We ran DFT-r2SCAN on the neutral C interstitial in In$_{2}$La$_{6}$NO (space group Fm$\bar{3}$m) (supercell of 40 atoms) and found that its greatest distance moved by any host atom is 0.043 angstrom.
We ran DFT-r2SCAN on a neutral vanadium monovacancy (12-fold site) in VTiCSi (space group Pmm2) (supercell of 32 atoms) and found that its greatest distance moved by any host atom is 0.297 angstrom.
When the neutral B interstitial in Au$_{2}$RhY (space group P4/mmm) (supercell of 32 atoms) is calculated with DFT-r2SCAN, the greatest distance moved by any host atom is 0.164 angstrom.
When a neutral Sn monovacancy (site 1 of 3) in Sn$_{3}$Pb$_{3}$SSe$_{5}$ (space group P3m1) (supercell of 36 atoms) is calculated with DFT-r2SCAN (remark: doubtful: the cells may differ in a second way, such as a distortion that only some of them made, so their differences needn't come from the stated change), the greatest distance moved by any host atom is 0.298 angstrom.
We ran DFT-r2SCAN on a neutral Ge interstitial in LaGa2Ge2 (space group P-3m1) (30-atom cell) and found that its greatest distance moved by any host atom is 2.646 angstrom.
When a neutral H interstitial in Sc2AgGa2 (space group P4/mbm) (30-atom cell) is calculated with DFT-r2SCAN, the greatest distance moved by any host atom is 0.059 angstrom.
When a neutral Pt monovacancy in InPt$_{4}$P (space group P4/mmm) (supercell of 24 atoms) is calculated with DFT-r2SCAN, the greatest distance moved by any host atom is 0.141 angstrom.
We ran DFT-PBEsol on a neutral C interstitial in Mg3Pt12Ge (space group P4/mmm) (32-atom cell) and found that its greatest distance moved by any host atom is 0.505 angstrom.
We ran DFT-r2SCAN on the neutral Cu interstitial in RuCaO$_{4}$ (space group I4$_{1}$) (supercell of 24 atoms) and found that its greatest distance moved by any host atom is 0.677 angstrom.
We ran DFT-r2SCAN on a neutral Y interstitial in YAgSeTe (space group Cmm2) (32-atom cell) and found that its greatest distance moved by any host atom is 2.496 angstrom.
We ran DFT-PBEsol on the neutral B interstitial in Co$_{3}$CuY$_{2}$Ge$_{4}$ (space group P$\bar{4}$m2) (supercell of 30 atoms) and found that its greatest distance moved by any host atom is 0.366 angstrom.
We ran DFT-r2SCAN on neutral interstitial Ga in Ga$_{2}$Ba$_{3}$ (space group P4/mbm) (supercell of 30 atoms) and found that its greatest distance moved by any host atom is 0.534 angstrom.